(100) face of HfO2 in the polar o-phase (Pca2_1), polar axis c, with water at a chemical potential of -1.0 eV from a free molecule's energy at 0 K, lowest termination found by r2SCAN+rVV10 (remark: not checked against measurements) -> water coverage 7.9 H2O per nm²